Calculated properties

formula; space group; system; theory; result
LiBe₂BO₄; Pmn2₁; -; r2SCAN meta-GGA; bulk modulus B 199 GPa
Cr₃BN; Cmcm; -; r2SCAN meta-GGA; bulk modulus B 202 GPa
ScTi₄N₄ (scandium titanium nitride); I4/m; -; DFT (PBEsol); net magnetization 0.0 Bohr magnetons per atom
Mn8InSn3S16; Pmmm; u: 4.0, double counting: fixed, bands: r2scan, kelvin: 600; r2SCAN+DMFT at 600 K with U = 4 eV and a fixed double counting; "resistivity change with the assumed scattering rate scaled by 0.1 5 %; paramagnetic PF (DMFT, 600 K) 2.0 μW/(cm K²); κ_el (DMFT, PM phase, T = 600 K) 1.2 W m⁻¹ K⁻¹"
Zn-In compound ZnIn; P6₃/mmc; (10-10) slab; r2SCAN+rVV10; WF 4.1 eV
CaTe₂ (calcium telluride); Pa-3; -; HSE06 hybrid DFT; calculated E_gap 2.6 eV
Re₄PS₈Br₂; P-1; (001) slab; r2SCAN+rVV10; E_vac − E_VBM 6.0 eV
Ca₃WN₃ (calcium tungsten nitride); Cmcm; -; r2SCAN meta-GGA; "G 53 GPa; elastic modulus 132 GPa"
Dy-Pd-Ag-Zn compound DyPdAgZn; F-43m; (100) slab; DFT (PBEsol); WF 3.2 eV
Si₂₀C₃; Pm-3n; -; r2SCAN meta-GGA; atomic volume 19 Å³/atom
Sc2TeSe; R3m; -; r2SCAN meta-GGA; "G 47 GPa; elastic modulus 117 GPa"
Po₂Te₃; R-3m; (01-15) slab; DFT (PBEsol); surface energy 0.2 J/m^2
LiAlW₄Si₇N₁₆; R3m; -; HSE06 hybrid DFT; calculated band gap in the presence of spin-orbit coupling 2.74 eV
Ni₅Pd₃O₁₂ (nickel palladium oxide); R3; -; r2SCAN+U; bulk modulus B 202 GPa
FePt₂SbO₈; P2; (100) slab; r2SCAN+U; surface energy 1.9 J/m^2
marcasite-type OsTe₂; -; temperature: 300, bands: hse06, carriers: electrons, doping: 19; strained cells' stresses (r2SCAN); longitudinal modulus C_L as entered in AMSET 244 GPa